[scalar-relativistic ωB97M-V] isolated system of two neutral zirconium atoms, lowest electronic state found, spin-unrestricted (remark: the basis may hold a barely bound electron too tightly; unlike r2SCAN's): Nα − Nβ at R = 0.35 Å = 2
[scalar-relativistic Hartree-Fock] isolated neutral K–Sr atom pair, lowest electronic state found, spin-unrestricted (remark: unlike r2SCAN's): Nα − Nβ at R = 0.9 Å = 5, Nα − Nβ at R = 1.1 Å = 5, Nα − Nβ at R = 1.2 Å = 3
[scalar-relativistic MP2] isolated neutral Tc–Sn atom pair, lowest electronic state found, spin-unrestricted (remark: unlike r2SCAN's): Nα − Nβ at R = 1.5 Å = 1, Nα − Nβ at R = 1.8 Å = 1
[scalar-relativistic CCSD(T)] isolated neutral P–Zr atom pair, lowest electronic state found, spin-unrestricted (remark: unlike r2SCAN's): Nα − Nβ at R = 1 Å = 1, Nα − Nβ at R = 1.3 Å = 1, Nα − Nβ at R = 1.4 Å = 1, Nα − Nβ at R = 1.5 Å = 1
[scalar-relativistic PBE0] isolated neutral Mo–Ba atom pair, lowest electronic state found, spin-unrestricted (remark: unlike r2SCAN's): Nα − Nβ at R = 0.5 Å = 0.00, Nα − Nβ at R = 1.5 Å = 2, Nα − Nβ at R = 1.6 Å = 2, Nα − Nβ at R = 1.8 Å = 2, Nα − Nβ at R = 2 Å = 2, Nα − Nβ at R = 2.2 Å = 2
[scalar-relativistic r²SCAN] isolated neutral He–Se atom pair, lowest electronic state found, spin-unrestricted: Nα − Nβ at R = 0.07 Å = 0.00, Nα − Nβ at R = 0.1 Å = 0.00, Nα − Nβ at R = 0.125 Å = 0.00, Nα − Nβ at R = 0.15 Å = 0.00, Nα − Nβ at R = 0.2 Å = 0.00, Nα − Nβ at R = 0.25 Å = 0.00
[scalar-relativistic ωB97M-V] isolated neutral Ti–La atom pair, lowest electronic state found, spin-unrestricted (remark: unlike r2SCAN's): Nα − Nβ at R = 1.5 Å = 1, Nα − Nβ at R = 2.2 Å = 1
[scalar-relativistic r²SCAN] isolated neutral Li–Mg atom pair, lowest electronic state found, spin-unrestricted: Nα − Nβ at R = 1.2 Å = 1, Nα − Nβ at R = 1.3 Å = 1, Nα − Nβ at R = 1.4 Å = 1, Nα − Nβ at R = 1.5 Å = 1, Nα − Nβ at R = 1.6 Å = 1, Nα − Nβ at R = 1.8 Å = 1
[scalar-relativistic PBE0] isolated neutral Mg–Mo atom pair, lowest electronic state found, spin-unrestricted (remark: unlike r2SCAN's): Nα − Nβ at R = 2 Å = 6
[scalar-relativistic MP2] isolated neutral Al–Cr atom pair, lowest electronic state found, spin-unrestricted (remark: unlike r2SCAN's): Nα − Nβ at R = 0.3 Å = 3, Nα − Nβ at R = 1 Å = 1, Nα − Nβ at R = 1.5 Å = 1, Nα − Nβ at R = 1.6 Å = 5, Nα − Nβ at R = 2.2 Å = 7
[scalar-relativistic r²SCAN] isolated neutral Rh–Hg atom pair, lowest electronic state found, spin-unrestricted: Nα − Nβ at R = 2 Å = 1, Nα − Nβ at R = 2.2 Å = 1, Nα − Nβ at R = 2.6 Å = 3
[scalar-relativistic r²SCAN] isolated neutral Li–Au atom pair, lowest electronic state found, spin-unrestricted: Nα − Nβ at R = 0.4 Å = 0.00, Nα − Nβ at R = 0.45 Å = 0.00, Nα − Nβ at R = 0.5 Å = 0.00, Nα − Nβ at R = 0.6 Å = 0.00, Nα − Nβ at R = 0.7 Å = 0.00, Nα − Nβ at R = 0.8 Å = 0.00
[scalar-relativistic r²SCAN] isolated neutral Ar–Co atom pair, lowest electronic state found, spin-unrestricted: Nα − Nβ at R = 0.5 Å = 1, Nα − Nβ at R = 0.6 Å = 1, Nα − Nβ at R = 0.7 Å = 1, Nα − Nβ at R = 0.8 Å = 1, Nα − Nβ at R = 0.9 Å = 1, Nα − Nβ at R = 1 Å = 1
[scalar-relativistic Hartree-Fock] isolated neutral Br–Ta atom pair, lowest electronic state found, spin-unrestricted (remark: unlike r2SCAN's): Nα − Nβ at R = 0.35 Å = 2, Nα − Nβ at R = 0.5 Å = 2, Nα − Nβ at R = 1.2 Å = 6, Nα − Nβ at R = 1.3 Å = 2, Nα − Nβ at R = 1.4 Å = 2, Nα − Nβ at R = 1.5 Å = 2
[scalar-relativistic PBE0] isolated neutral Be–Lu atom pair, lowest electronic state found, spin-unrestricted (remark: unlike r2SCAN's): Nα − Nβ at R = 0.3 Å = 1, Nα − Nβ at R = 0.35 Å = 1
[scalar-relativistic r²SCAN] isolated neutral K–Ga atom pair, lowest electronic state found, spin-unrestricted: Nα − Nβ at R = 1.8 Å = 2, Nα − Nβ at R = 2 Å = 2, Nα − Nβ at R = 2.2 Å = 2, Nα − Nβ at R = 2.4 Å = 2, Nα − Nβ at R = 2.6 Å = 2, Nα − Nβ at R = 2.8 Å = 2